Computed values

Formula; System; Functional; Remark; Result
a-HfO2 (6.7 OH/nm²); Si atom (bonded to 3 H and Cl, and to O of the surface) of intact adsorbed SiH3Cl, surface concentration Γ = 0.84 nm⁻²; HSE06 ΔSCF on r2SCAN+rVV10 geometries; "not checked against measurements; one small patch, and a learned potential made the glass; at best metastable, as a reacted form is lower"; Si 2p3/2 binding energy shift relative to Si bonded to 3 H and Cl in gas-phase SiH3Cl -2.28 eV
bare NiSi(010), in the setting Pnma, whose b is the shortest axis; Si atom (bonded to 2 F, and to 2 Si of the surface) of intact adsorbed SiF2, coverage 0.89 per nm²; PBEsol ΔSCF on r2SCAN+rVV10 geometries; "not checked against measurements; the thin slab distorts; the surface is metastable, as it has a lower form; at best metastable, as a reacted form is lower"; E_B(Si 2p3/2) + Φ(adsorbate-free surface) − E_B(Si 2p3/2 of Si bonded to 2 F in gas-phase SiF2) -4.47 eV
α-cristobalite SiO2(101) with 2.4 OSiMe3 and 2.4 OH per nm²; "Si atom (in F2Si; bonded to 2 F, and to C and Si of the surface) of reacted SiF2 (turned into CH3F2Si (with CH3 from the slab, on Si)), coverage 0.61 per nm²"; r2SCAN ΔSCF on r2SCAN+rVV10 geometries; "not checked against measurements; one of several forms of this termination; other products may be lower"; "ΔE_B(Si 2p3/2) relative to Si bound to 2 F in SiF2(g) -3.23 eV; initial-state contribution to the silicon 2p3/2 chemical shift from silicon with 2 bonded fluorine neighbours in SiF2 vapour -1.13 eV; final-state effect on the Si 2p3/2 core-electron binding energy shift from Si bonded to 2 F in gaseous SiF2 -2.10 eV"
Si(100)-(2×1), with one NH2 and one H on each dimer, and every NH2 on the same side of the row; Si atom (bonded to 2 H and 2 I, and to N of the surface) of intact adsorbed SiH2I2, coverage 0.85 per nm²; r2SCAN ΔSCF on r2SCAN+rVV10 geometries; "not checked against measurements; at best metastable, as a reacted form is lower"; "binding-energy shift ΔE_B of the Si 2p3/2 level from that of Si bound to 2 H and 2 I in gaseous SiH2I2 -2.53 eV; Si 2p3/2 core-level shift excluding final-state screening (vs. Si coordinated to 2 H and 2 I in SiH2I2 gas) -0.98 eV; electronic relaxation component of the Si 2p3/2 core-electron binding energy (CEBE) shift from Si coordinated by 2 H and 2 I in gas-phase SiH2I2 -1.55 eV"